r2SCAN+rVV10 run on short-circuited WN(0001)/ZnO(0001)/WN(0001) capacitor with a wurtzite film and W-terminated electrodes, 8 cation planes thick, NiAs-type WN strained to fit the film, single domain, at the interface that the polarization points away from (remark: not checked against measurements; an interface reacted; the film reconstructed here) finished: areal density of O(film)–W(electrode) contacts = 33.3 per nm², shortest contact distance between film O and electrode W atoms = 2.03 Å, mean contact distance d(O_film–W_electrode) = 2.04 Å, areal density of Zn(film)–W(electrode) contacts = 11.1 per nm², shortest contact distance between film Zn and electrode W atoms = 2.76 Å, mean contact distance d(Zn_film–W_electrode) = 2.78 Å